1. S4Y5 [R-3m, no. 166]: r²SCAN formation energy -2.0 eV per atom